Calculated properties

compound & case & theory & remark & molecular E_ads, negative for exothermic adsorption [eV] \\
\hline
clean copper (111) surface & HfCl4 adsorbed on a full inhibitor layer of benzotriazole (bound by benzotriazole → C6H4N3* + ½ H2; 4.7 per nm²), 1.48 nm² periodic slab model & optB88-vdW//r2SCAN+rVV10 & not checked against measurements & -0.44 \\